A 2D sheet of PtZrS$_{2}$Se$_{2}$ (uniaxial strain of +3% in the sheet plane, transverse to the shortest primitive vector, no Poisson relaxation) was studied in HSE06@PBE (remark: doubtful), where its electron affinity (EA) equals 4.67 eV.
A 2D sheet of ZrSnF$_{6}$ was studied in HSE06@PBE, where its electron affinity (EA) equals 1.31 eV.
A 2D sheet of gallium(II) sulfide (biaxial in-plane strain ε = +1.5%) was studied in GGA-PBE, where its electron affinity (EA) equals 4.09 eV.
A sheet of CrCl3 (+3% biaxial strain in its plane) was studied in GGA-PBE, where its electron affinity (EA) equals 5.07 eV.
A 2D sheet of SnSr$_{5}$O$_{6}$ was studied in r2SCAN meta-GGA (remark: doubtful), where its electron affinity (EA) equals 0.71 eV.
Within SCAN, a sheet of Sc2SeTe2 is found to have an electron affinity (EA) of 4.60 eV.
A 2D sheet of Bi$_{2}$Te$_{2}$S (biaxial in-plane strain ε = +1%) was studied in PBE+D4, where its electron affinity (EA) equals 4.57 eV.
A 2D sheet of W$_{3}$S$_{5}$Se was studied in BLYP (remark: doubtful), where its electron affinity (EA) equals 3.49 eV.
A 2D sheet of InBCO was studied in DFT-LDA (remark: doubtful), where its electron affinity (EA) equals 6.81 eV.
A 2D sheet of antimony telluride (biaxial in-plane strain ε = +1%) was studied in PBE+D4, where its electron affinity (EA) equals 4.30 eV.
A 2D sheet of ZnSnTe$_{2}$ (biaxial in-plane strain ε = +1.5%) was studied in HSE06@PBE (remark: doubtful), where its electron affinity (EA) equals 4.32 eV.
Within DFT-LDA, a 2D sheet of Sb$_{2}$STe$_{2}$ (remark: doubtful) is found to have an electron affinity (EA) of 4.21 eV.
Within revPBE, a 2D sheet of tungsten diselenide (with the lattice vectors of WS$_{2}$) is found to have an electron affinity (EA) of 3.38 eV.
Within DFT-LDA, a sheet of HfSnS4 is found to have an electron affinity (EA) of 6.47 eV.
Within GGA-PBE, a 2D sheet of Pt$_{2}$SnSe$_{6}$ (biaxial in-plane strain ε = +0.5%) is found to have an electron affinity (EA) of 4.50 eV.
A 2D sheet of BiZnSbTe$_{4}$ was studied in DFT-LDA, where its electron affinity (EA) equals 4.64 eV.
A 2D sheet of SnSSe (uniaxial strain ε$_{yy}$ = +0.75%, y in-plane and ⊥ shortest lattice vector) was studied in HSE06@PBE, where its electron affinity (EA) equals 5.17 eV.
Within HSE06 hybrid DFT, a 2D sheet of molybdenum disulfide (biaxial in-plane strain ε = +1%) is found to have an electron affinity (EA) of 4.25 eV.
Within HSE06 hybrid DFT, a 2D sheet of CaMgCl$_{4}$ is found to have an electron affinity (EA) of 1.93 eV.
Within MS2, a sheet of SnGeTe2 is found to have an electron affinity (EA) of 3.81 eV.
A 2D sheet of hafnium oxide was studied in GGA-PBEsol, where its electron affinity (EA) equals 3.14 eV.
Within HSE06@PBE, a sheet of InS is found to have an electron affinity (EA) of 4.44 eV.
Within DFT-LDA, a 2D sheet of FeMnP$_{2}$Se$_{6}$ is found to have an electron affinity (EA) of 4.68 eV.
A 2D sheet of tin(II) iodide (with the lattice vectors of PbI$_{2}$) was studied in GGA-PBE, where its electron affinity (EA) equals 3.92 eV.